Simulation summary

Crystal; Symmetry; Case; Method; Remark; Result
Pt5In; P-62m; -; DFT-r2SCAN; -; "lattice parameter along the a axis 4.875 angstrom; unit cell dimension c 4.659 angstrom"
Hf₄ZrS₅Se₅; Cm; sheet, 2 monolayers; optB88-vdW; doubtful; CBM depth below vacuum 5.41 eV
Pd9ZnBi2; P4/mmm; -; r²SCAN+D3(BJ)+SOC; -; electronic DOS in a window of about ±0.4 eV centered on the Fermi energy 0.481 states/eV per atom
BaBi₂F₁₂; P-1; -; HSE06+D3(BJ); doubtful; direction-averaged hole mass mh (harmonic mean) 5.801 m0
(11-20) RbTlI₂ surface; R3m; film thickness 9.8 Å; MACE-MPA-0 (machine-learned potential); -; E_surf 0.13 J/m^2
RuSn4; Ccce; (110) surface, 11.0 Å film; MS0; -; electronic DOS in a window of about ±0.2 eV centered on the Fermi energy 0.504 states/eV per atom
(10-10) Y₂Fe₃Al surface; P6₃/mmc; film thickness 8.9 Å; DFT-PBEsol; -; "electronic DOS in a window of about ±0.2 eV centered on the Fermi energy 1.048 states/eV per atom; spin polarisation in the vicinity of the Fermi level -32.86 %; largest on-site spin moment 2.091 μB"
Ti2TaNi; P4/mmm; (110) surface, 8.4 Å film; DFT-PBEsol; -; work function φ 4.30 eV
Y₃RhSi₃; P-1; neutral yttrium interstitial, 28-atom simulation cell, with respect to the elemental phases; PET-OMat-S (machine-learned potential); -; E_form 4.23 eV
(100) orthorhombic beryllium silicon nitride surface; Pna2₁; film thickness 10.0 Å; DFT-HSE06; -; calculated Eg 3.79 eV
(10-10) BaMgAu₂Zn₂ surface; P-3m1; film thickness 7.8 Å; DFT-r2SCAN; -; electronic DOS in a window of about ±0.2 eV centered on the Fermi energy 0.483 states/eV per atom
VNbCSn; P-6m2; (11-20) surface, 7.9 Å film; DFT-PBEsol; -; work function φ 4.00 eV